First-principles data

W₃Al₂ in C2/m / DFT (PBEsol) / crystal density 13.14 g/cm³ / nearest-neighbor distance averaged over all atoms 2.678 Å / unit-cell parameter a 13.03 Å / b lattice parameter 4.366 Å / unit cell dimension c 2.718 Å / interaxial angle β in the conventional cell 98.13 degrees
Na3H6PO7 in R3 / MACE-MPA-0 (machine-learned potential) (remark: without LO-TO splitting) / ω_max(Γ) 3148 1/cm
CoAg2Cu in Ama2, -2% uniaxial strain along [010] / SevenNet-l3i5 (machine-learned potential) / ΔE vs. the undeformed cell 1.226 meV atom⁻¹ / uniaxial stress (+ tensile, − compressive) -1.295 GPa
Al₂CoNb in I4̄m2 / DFT (PBEsol) / mean density of states in a window of roughly ±0.2 eV centred on EF 0.766 states/eV per atom / average Fermi velocity 2.691 10⁵ m/s
PtSe2, sheet, +1% uniaxial strain in its plane, at right angles to a shortest lattice vector, other dimensions held / PET-OMAD-S (machine-learned potential) / ΔE vs. the undeformed cell 0.671 meV atom⁻¹ / uniaxial stress (tension positive) 0.541 N/m
SnSi4Ge5 in Imm2 / HSE06@PBE / theoretical Eg (direct) 0.825 eV
In5GaAs6 in P-4m2 / DFT (r2SCAN) / unit-cell parameter a 4.265 Å / unit cell dimension c 18.13 Å / crystal density 5.503 g/cm³ / nearest-neighbor distance averaged over all atoms 2.604 Å / d_min(In–first shell) 2.634 Å / maximum first-shell bond length around indium 2.639 Å
VZrSe₄ in Pc, -3.6% biaxial strain in the (001) plane, other dimensions held / SevenNet-0 (machine-learned potential) / ΔE vs. the undeformed cell 28.68 meV atom⁻¹ / mean biaxial stress (tension positive) -6.272 GPa